Simulation summary

At the r2SCAN+rVV10 level, one Li atom on free-standing pristine monolayer 1H-WSe2, at 2% biaxial tension (where it lands) (remark: the spin state depends on the k-mesh) shows a Hirshfeld spin moment of Li of 0.00 Bohr magnetons and a total magnetic moment of 1 Bohr magnetons.